Calculated properties

At the DFT-HSE06 level, F8 Ge2 Sn1 (space group C2/m) shows a calculated band gap Eg of 4.68 eV. At the DFT-HSE06 level, the (110) surface plane of Ag3 K1 Te2 (space group C2/m) (4.3 Å film) shows a calculated band gap Eg of 2.59 eV. At the DFT-r2SCAN level, Al2 Ba2 O9 Sr1 Ti1 (space group P-3m1) shows a calculated band gap Eg of 0.00 eV. At the HISS level, BiI2Br (space group P1) shows a calculated band gap Eg of 3.40 eV. According to DFT-HSE06, the (100) surface plane of Ag1 Ba2 O4 (space group I4/mmm) (10.3 Å film) has a calculated band gap Eg of 0.00 eV. At the DFT-HSE06 level, the (11-20) surface plane of Al1 Ga2 Ni2 (space group P-3m1) (6.0 Å film) shows a calculated band gap Eg of 0.00 eV. At the DFT-HSE06 level, Cs2GaH4F (space group P4/mmm) shows a calculated band gap Eg of 1.90 eV. According to DFT-HSE06, platinum silicide (space group I4/mcm) has a calculated band gap Eg of 0.00 eV. Experiment gives PtSi (phase not stated) a band gap of 0 eV (metallic, no gap). According to DFT-HSE06, Ag1 Au5 (space group P-1) has a calculated band gap Eg of 0.00 eV. According to DFT-PBEsol, Ag6 Ba1 Sr2 (space group P6/mmm) has a calculated band gap Eg of 0.00 eV. At the DFT-HSE06 level, the (100) surface plane of Bi1 O5 Rb1 Sr2 (space group Immm) (6.3 Å film) shows a calculated band gap Eg of 2.55 eV. At the DFT-HSE06 level, the (10-10) surface plane of Ir1 Li2 Si3 (space group P63/mmc) (12.9 Å film) shows a calculated band gap Eg of 0.00 eV. When bulk Ir1 Li2 Si3 (phase not stated) is measured, the band gap is 0 eV (a metal, no gap).